DFT results

With harmonic transition-state theory on RPBE//rev-vdW-DF2, we obtain for H atom transfer from adsorbed C2H6 to the Si-terminated NiSi2(111) surface, leaving C2H5* (remark: the reactant is unbound in this method, so this means little) a decadic logarithm of the forward rate coefficient in s⁻¹ at 200 °C of -6.4, a decadic logarithm of the forward rate coefficient in s⁻¹ at 300 °C of -3.4 and a decadic logarithm of the forward rate coefficient in s⁻¹ at 400 °C of -1.2.
With harmonic transition-state theory on r2SCAN+rVV10//rev-vdW-DF2, we obtain for the decomposition of chemisorbed or physisorbed CH3CHCH3 to surface-bound CH3CCH3 and H on N/Ti-terminated TiN(100) (remark: the same calculation in rev-vdW-DF2 missed its lab check on barriers) a decadic logarithm of the forward rate coefficient in s⁻¹ at 200 °C of -4.9, a decadic logarithm of the forward rate coefficient in s⁻¹ at 300 °C of -1.7, a decadic logarithm of the forward rate coefficient in s⁻¹ at 400 °C of 0.6 and a 300 °C reverse rate constant per site at unit coverages, log10(k/s⁻¹) of 11.0.